Computed values

r²SCAN+rVV10 predicts that the clean rutile GeO2(110) surface after O → 2 F exchange at 2.8 O sites per nm² (in-plane supercell area: 1.07 nm2) (remark: from a provisional projection; sensitive to the slab's thickness) has a mean ICOHP for F-Ge pairs where the added F binds to 2 Ge of -4.49 eV and an avg. F-Ge bond order from ICOBI, added F on 2 Ge of 0.37.
HSE06-D3(BJ)//r²SCAN+rVV10 gives the reaction O-AlMe(OiPr)* + O → O-AlMe(OCMe2)* + OH (hydrogen abstraction by a radical; following O-H* + AlMe2(OiPr) → O-AlMe(OiPr)* + CH4; the grafted Al is bonded to one O and one OH of the surface) on α-Al2O3(0001) hydroxylated to 15.3 bridging OH/nm² (computational cell spanning 1.37 nm^2) a computed thin-slab band gap with surface states for the starting surface of 5.50 eV, a top of the slab's occupied states referenced to vacuum before the step of -6.43 eV and a vacuum-referenced LUMO level of the slab prior to the reaction of -0.92 eV.
r²SCAN molecular dynamics predicts that the recoil ejection of AlBr from the surface of initially clean Al(110) with 2.2 Br atoms added per nm² (AlBr with 7 Al-Al bonds to the surface given 2.786 eV of translational energy straight out along the normal, its Al starting 2.31 Å under the highest atom, single run in a 0.90 nm² cell at 0 K) has a potential energy gained by the system at time 23.44 fs of 0.33 eV, a potential energy gained by the system at time 50.71 fs of 0.95 eV, a potential energy gained by the system at time 81.88 fs of 1.53 eV, a potential energy gained by the system at time 120.84 fs of 1.96 eV, a potential energy gained by the system at time 167.59 fs of 2.26 eV and a potential energy gained by the system at time 233.82 fs of 2.32 eV.
harmonic transition-state theory on RPBE//rev-vdW-DF2 predicts that the reaction Al(CH3CH(CH2)CH3)* + H* → Al* + CH3CH(CH3)CH3* on Al/Cu-terminated η2-CuAl(001) (axes b < c < a) has a lg(k_rev/s⁻¹) at 300 °C, site-normalised, unit coverages of -0.5.
HSE06 on r²SCAN geometries gives an O atom (bonded to 2 In, 1 Ga and 1 Zn at 1.90 to 2.23 Å) in non-crystalline In–Ga–Zn oxide with [In]:[Ga]:[Zn] = 3:2:1 (quenched structure 8, no defects) (remark: such values missed their lab check; a learned potential made the glass) a ¹⁷O quadrupole coupling constant (C_Q) of 1.80 MHz.
optB88-vdW//rev-vdW-DF2 predicts that the reaction SiH2I2* → SiH2I* + I* on Si-terminated MnP-type RhSi(011) (axes b < a < c) precovered with 4.4 CH2CHCH2 per nm² (periodic surface cell of 1.58 square nanometres) (remark: the same calculation in rev-vdW-DF2 missed its lab check on clean surfaces' barriers; the layer rearranges into a higher form than its reference, and a lower one may exist; a lower path may have been missed; the saddle is mainly another motion than the bond's breaking) has an activation barrier relative to the adsorbed reactant of 2.26 eV, a reverse Ea relative to isolated adsorbed products of 2.34 eV and an energy of the activated complex relative to the reactant in the gas phase of 1.62 eV.
HSE06 ΔSCF on r²SCAN geometries predicts that an O atom (neighbours Zn at 2.03 Å (which has 4 O), In at 2.18 Å (4 O), In at 2.42 Å (5 O), In at 2.42 Å (6 O); 2.07 Å from the defect) at an O vacancy (charge +2; the missing O was bonded to 1 In and 2 Zn; nearest metals Zn at 2.0 Å, Zn at 2.1 Å, In at 2.2 Å, Zn at 3.4 Å and Zn at 3.6 Å) in indium zinc oxide (amorphous, 1 In per 1 Zn) (remark: not checked against measurements; a learned potential made the glass; without the cell's charged background, about 0.2 eV higher per unit of positive charge) has an EB(O 1s) − ⟨EB(O 1s, defect-free film)⟩ of 0.23 eV.
r²SCAN+rVV10//rev-vdW-DF2 gives solid Mg(C9H15BN)2 (C9H15BN has SMILES CC1=CB(N(C)C)C=C(C)[CH-]1) (molecular crystal in the P21/c structure, primitive cell of 2 formula units) (remark: the same calculation in rev-vdW-DF2 missed its lab check on differences between like compounds) a ΔE_sub (static, no vibrations) of 135.4 kJ mol⁻¹ and a sublimation enthalpy ΔH_sub at 298 K of 130.5 kJ mol⁻¹.
r²SCAN+rVV10 with HSE06 band edges predicts that a Co_As center in α-As2Se3 (site 4e (3 × Se, mean bond length 2.42 Å)) (remark: less sure for a partly filled d or f shell; this method missed its lab check) has a donor level (+1/0) above Ev of 0.23 eV, a donor level (+1/0) below Ec of 1.77 eV, an acceptor level (0/-1) above Ev of 0.70 eV and an acceptor level (0/-1) below Ec of 1.30 eV.
rev-vdW-DF2 predicts that the reaction Zr(CH3O)(MeCp)2(CH3)* + H* → Zr(CH3O)(MeCp)2* + CH4* on Al-terminated D023-ZrAl3(110) (remark: this method puts whole depositions too far uphill) has an energy of reaction with all species adsorbed separately of -0.85 eV.
r²SCAN molecular dynamics predicts that the recoil ejection of HfCl from the surface of aminated monoclinic HfO2(001), with 3.8 bridging NH2 and 3.8 bridging OH per nm², then modified (NH2 replaced by Cl: 0.9 per nm²) (simulated at 0 K in a 1.06 nm² cell, one trajectory: HfCl (5 Hf-O bonds to the surface, Hf 2.54 Å below the highest atom) kicked as a whole along the outward normal with 17.14 eV, the departing fragment being the kicked atoms plus any ligands held on them, less any that have broken away) (remark: may be off, as the trajectory didn't conserve energy well) has a rise of the departing fragment at a time of 281.8 fs of 6.51 Å, a rise of the departing fragment at a time of 314.8 fs of 7.02 Å and a rise of the departing fragment at a time of 347.8 fs of 7.51 Å.
ωB97X-D3(BJ) gives the gas-phase reaction Ru(C2H5)Cp(CO)2 + SiH3NHSiH3 → Ru(N(SiH3)2)Cp(CO)2 + C2H6 (second reactant: a molecular model of an imide bridge; surface modeled: silicon nitride) a S(TS) − ΣS(isolated starting reactants) at 298 K and 1 bar for step 1 of 2 on the singlet path of -184.9 J/(mol K) and a ΔE_ZPE (separated reactants → transition state of singlet step 1 of 2) of -9.0 kJ mol⁻¹.
r2SCAN gives a free-standing 2.98 nm thick (001) film of TiSi2 [No. 70] (thickness of 14 atomic layers, top surface covered by an ordered layer of adsorbed nitrogen at 5.1 atoms nm⁻², lattice parameters ordered a < b < c) (remark: magnetic here, unlike the bulk, perhaps spuriously; functionals differ widely on its moments) a Fermi-level DOS normalized per conductor atom of 0.387 states/(eV atom).
LC-ωPBE-D3(BJ)/SMD//B3LYP-D4 with no outer waters gives the aqueous conversion of [Cu(NH2OH)3(H2O)3]²⁺ (octahedral, doublet, ligand bound by 1 O on N and 2 amine N, protonated at O on N ×2 and amine N) to [Cu(NH2OH)3(H2O)2]²⁺ (square pyramidal, doublet, ligand bound by 2 O on N and 1 amine N, protonated at O on N and amine N ×2) (balanced by liquid water; ligand, in any protonation state: hydroxylamine) (remark: not checked against measurements) a standard-state Gibbs free energy change (25 °C) of 2.5 kJ mol⁻¹.
ωB97X-D3(BJ) predicts that the transition state for conversion of Ta(CH3)3(OH)Cl and H2O into Ta(CH3)3(OH)2 and HCl by homogeneous vapor-phase protonolysis (S = 0 pathway) has an unsigned imaginary frequency νi of 650 cm^-1 and a Hirshfeld charge of the first reactant fragment of -0.06 e.
r²SCAN+rVV10 predicts that polar orthorhombic (Pca21) ZrO2 with Ga on 12.5% of the cation sites and compensating vacancies on 3.12% of the O sites (polar-phase (111) in-plane lattice, ε∥ = 0%, this phase in its lowest-energy epitaxial orientation, single quasirandom Zr28Ga4O62 supercell) (remark: not checked against measurements; the best-oriented polar phase is strongly distorted) has a computed VBM–CBM gap (counting any defect levels) of 4.3 eV.
r²SCAN+rVV10 predicts that polar orthorhombic (Pca21) Hf0.5Zr0.5O2 with C on 1.56% of the anion sites and compensating vacancies on 1.56% of the O sites (unstressed, one Hf16Zr16CO62 SQS, uniform polarization inversion, polar → tetragonal → reversed polar) (remark: not checked against measurements) has a ferroelectric switching barrier of 34.8 meV per formula unit, a relative energy of the reversed state (initial state = 0, dopants not redistributed) of -0.4 meV per formula unit and a half of the polarisation reversal 2P_s along the c-axis of 47.0 μC cm⁻².
r2SCAN predicts that an ordered alloy with Re on 1 of 16 Ru sites in Ru [P63/mmc] (neutral Ru15Re cell of symmetry P-6m2, in tension along [0001], other stresses relaxed) has a bond length d of the most stretched Ru–Ru pair at a tensile strain of 10% of 2.820 Å, a bond length d of the most stretched Ru–Ru pair at a tensile strain of 10.5% of 2.870 Å, a bond length d of the most stretched Ru–Ru pair at a tensile strain of 11.1% of 2.911 Å, a bond length d of the most stretched Ru–Ru pair at a tensile strain of 11.4% of 2.939 Å, a bond length d of the most stretched Ru–Ru pair at a tensile strain of 11.8% of 2.963 Å and a bond length d of the most stretched Ru–Ru pair at a tensile strain of 12.5% of 3.006 Å.
r2SCAN gives the hydrogen interstitial (H_i) in the vicinity of the Si(001)–SiO2 interface (structural model 2) (interface 1, 1.1 Å into the Si, coordinated by 2 Si in charge state +1 and 1 Si in charge state -1, Fermi level at the valence-band maximum of Si, relative to the H2 molecule) (remark: one site in one model; includes a wider rearrangement of the stack; its depth differs with its charge; not checked against measurements) a formation energy (q = -1) of 1.33 eV.
LAK on r²SCAN geometries gives Si3Ge (P-4m2) with P on 0.521% of the Si sites (1.9×10²⁰ cm⁻³) (ordered alloy, periodic array of neutral dopants, site beside 4 Si, at the undoped r2SCAN lattice, site symmetry -42m, no spin-orbit coupling) (remark: not checked against measurements; another form is close in energy, and other methods may prefer it; the sampled k-points may miss some valleys) a penetration of the Fermi level into the conduction band of the impurity-free host with as many electrons in a uniform positive background of 0.200 eV.
HSE06 (relaxed in HSE06) predicts that an O vacancy in amorphous In-Sn oxide (In:Sn = 9:1) (mean over sites, Fermi level at the conduction band minimum, against ½O2) (remark: a learned potential made the glass; not checked against measurements) has a defect formation energy, q = +2 of 1.69 eV.
HSE06-D3(BJ)//r²SCAN+rVV10 predicts that a neutral Pb atom on Si's site in clean P-terminated Si(001)-(2×1) (2.36 nm² simulation cell) (remark: r2SCAN+rVV10 missed its lab check) has an energy change on moving the atom from the ninth to the second layer of -0.65 eV, a segregation energy from layer 9 to layer 3 (between dimer rows), negative if favorable of -0.57 eV, a fourth-layer segregation energy between the dimer rows, referenced to the ninth layer, negative if favourable of -0.40 eV, a segregation energy from the ninth to the fourth atomic layer (under a dimer row), negative if favourable of 0.35 eV and an E_seg(9→6), negative = favourable of -0.02 eV.
HSE06 on r²SCAN geometries predicts that an H atom (neighbours Ga at 1.62 Å (which has 3 O), In at 2.16 Å (5 O); nearest O at 2.69 and 2.78 Å) at an O vacancy holding two H (charge +2; as one H on metal and a hydroxyl; the missing O was bonded to 1 In, 2 Ga and 1 Zn; nearest metals Ga at 1.8 Å, Ga at 2.3 Å, In at 2.4 Å, Zn at 2.8 Å and Ga at 3.4 Å) in amorphous In-Ga-Zn oxide (In:Ga:Zn = 2:3:1) (remark: such values missed their lab check, which had only other elements; a learned potential made the glass) has a ²H quadrupole coupling C_Q (eQV_zz/h) of 0.063 MHz and an electric-field-gradient (EFG) asymmetry η of 0.37.
rev-vdW-DF2//r²SCAN+rVV10 gives the etch step HF(g) → F (on 1 In) + H (on 1 As) (HF splitting its H-F bond, starting over In and As) on bare InAs(110) slab (lateral cell size: 1.57 nm²) (remark: not checked against measurements) an energy change on adsorption of the intact reactant (negative if bound) of -0.48 eV, a ΔE (separated reactants → product) of -0.34 eV and an E_product,min − E_reactants for the same dissociation, product bonding not necessarily as written of -0.50 eV.
HSE06 predicts that a Si atom (bonded to 1 H at 1.74 Å and 4 C at 1.89 to 1.97 Å; bonded to the added H; 3.7 Å into the 4H-SiC from the interface) at interstitial H (charge -1; 3.7 Å into the 4H-SiC from the interface) in a stack of 4H-SiC(11-20) surface covered with nitrided SiO2 (remark: one small model of the interface) has a ground-state Si partial charge from intrinsic atomic orbitals of 1.03 e.
ωB97M-V/SMD//B3LYP-D4 predicts that the splitting of the Ge-Ge bond by HF under aqueous conditions in the GeH2(GeH3)-GeH3 cluster representing germanium (no added explicit water, 1 mol L⁻¹ etchant, direct reaction path bypassing any adduct) (remark: this method missed its lab check) has a free energy of the pre-reaction complex with respect to the isolated reactants at 25 °C of 21.6 kJ mol⁻¹, a transition-state Gibbs energy measured from the separated reactants, for formation of the Ge-F bond, breaking of the Ge-Ge bond and transfer of H, 25 °C of 193.7 kJ mol⁻¹ and a free energy of the product complex with respect to the isolated reactants at 25 °C of -0.4 kJ mol⁻¹.
HSE06 gives F_O–Ti_Mg in periclase (MgO) (charge 0, spin 3/2, about Cs symmetry, nucleus: Mg with 5 O at 2.03 to 2.13 Å, 2.93 Å from the atom with the most spin, mean of 2 alike) a ²⁵Mg quadrupolar coupling constant CQ of 4.92 MHz, an EFG asymmetry (Vxx − Vyy)/Vzz of 0.18, a net spin within the atom's Voronoi cell of 0.090 electrons, a s-projected spin magnetization within the atom's PAW sphere of 0.010 electrons, a site-projected net spin of p character (PAW sphere) of 0.009 electrons and an integrated d spin density inside the atomic PAW sphere of 0.004 electrons.
PBEsol on HSE06 geometries predicts that interstitial H (charge -1; 2.3 Å into the GaN from the interface at the N face (000-1) of GaN; nearest its centre are H at 0.0 Å, Ga at 1.8 Å and Ga at 1.8 Å) in a stack of fully strained Al0.25Ga0.75N epilayer on GaN(0001) (remark: atoms' shifts narrowly missed their lab check; one small model of the interface; the alloy is an ordered stand-in) has a mean initial-state Ga 2p core-electron binding energy shift (ΔCEBE) induced by the defect on 3 atoms lying 1.8 Å from its centre of -0.65 eV, a mean initial-state N 1s core-electron binding energy shift (ΔCEBE) induced by the defect on 3 atoms lying 2.3 Å from its centre of -0.49 eV, an initial-state ΔBE(N 1s) due to the defect (avg. of 2 atoms, lower ΔBE of 2 site types 2.4 Å from defect center) of -0.74 eV, an initial-state N 1s core-level shift (CLS) in binding energy due to the defect for a single atom at 2.4 Å from its centre (higher in value of 2 inequivalent sites there) of -0.71 eV, a mean initial-state Ga 2p core-electron binding energy shift (ΔCEBE) induced by the defect on 3 atoms lying 2.6 Å from its centre of -0.31 eV and an initial-state contribution to the defect-induced Ga 2p binding-energy shift of an atom 3.7 Å from the defect's center of -0.41 eV.
r2SCAN predicts that an ordered alloy with Se on 1 of 16 Mo sites in Mo [No. 229] (Mo15Se cell in Pm-3m, no net charge, uniaxial-stress tension in [100], other stress components zero) has a transverse strain perpendicular to the loading direction and to [010] at 1% tensile strain of -0.3 %, a transverse strain perpendicular to the loading direction and to [010] at 2.5% tensile strain of -0.7 %, a transverse strain perpendicular to the loading direction and to [010] at 5% tensile strain of -1.5 %, a transverse strain perpendicular to the loading direction and to [010] at 7.5% tensile strain of -2.1 %, a transverse strain perpendicular to the loading direction and to [010] at 10% tensile strain of -2.9 % and a transverse strain perpendicular to the loading direction and to [010] at 12.5% tensile strain of -3.7 %.
PBEsol predicts that the band of the antisymmetric Si-N stretch of N bonded to Hf and three Si (mixed with the Si-N stretch of NH bonded to Hf and Si; the lower in wavenumber of 2 such; one mode per cell) at the reacting site after the step N-Hf(NH2)(NMe2)2* + NH3 → N-Hf(NH2)2(NMe2)* + HNMe2 (earlier: Hf(NMe2)4 binds at N-H and loses NMe2 as HNMe2, then NH3 replaces the grafted group's NMe2 with NH2, releasing HNMe2) on (0001) surface of β-Si3N4 bearing 6.0 NH2 and 6.0 NH per square nanometer (slab model with a cell area of 1.5 nm²) (remark: not checked against measurements; another conformer than in r2SCAN+rVV10; the product may have lower forms) has a surface-normal component of the infrared intensity per cell of 47 km/mol.
HSE06 predicts that a regular As–As bond with an extra H near the interface of As-terminated In0.5Ga0.5As(001) capped by Al2O3 (site in In0.5Ga0.5As, distance to interface 2 = 1.2 Å, lower (001) face with As termination, next to Al2O3) (remark: one site in one model; the passivant doesn't stay bonded at the defect) has a M_tot (spin) for charge state +1 of 0.00 Bohr magnetons, a shortest bond length of the H atom, to As, charge state +1 of 1.516 Å and an intrinsic atomic orbital charge, H atom, q = +1 of 0.00 e.
RPBE//r²SCAN+rVV10 predicts that the reaction Pd* + 2 Cl* + 2 H(Me2amd)(g) → Pd vacancy + Pd(Me2amd)2(g) + 2 HCl(g) (Me2amd = N,N'-dimethylacetamidinate) at a top Pd atom (originally bonded to 4 Cl) on α-PdCl2(110) (1.55 nm² cell) (remark: r2SCAN+rVV10 missed its lab check on which materials etch) has a net reaction energy per atom removed of 2.00 eV.